We ran DFT-r2SCAN on GaAl2B2As5 (No. 160) and found that its calculated bandgap energy is 0.50 eV.
We ran DFT-r2SCAN on InGa3AlAs5 (No. 160) and found that its minimum optical phonon frequency ω_min at the Γ point (imaginary modes negative) is 40.63 cm^-1, its mean κ_lat (T = 300 K) is 20.86 W/m-K, its lattice thermal conductivity perpendicular to the c axis at room temperature is 24.80 W/m-K, its κ_L,c(300 K) is 13.00 W/m-K and its direction-averaged lattice contribution to the thermal conductivity at room temperature with every element isotopically pure is 21.13 W/m-K.
When CoIrF6 (R-3) (at 3 GPa) is calculated with SCAN+rVV10, the density of states N(E) averaged over approximately E_F ± 0.2 eV is 0.300 states/eV per atom, the spin polarization near the Fermi level is -97.25 % and the largest single-site spin moment (m_max) is 2.818 μ_B.
When MnCo2Pd (P4mm) (at 9 GPa) is calculated with PET-OMat-S (machine-learned potential) (remark: without LO-TO splitting), the maximum zone-center phonon frequency (no LO-TO splitting) is 275 cm^-1.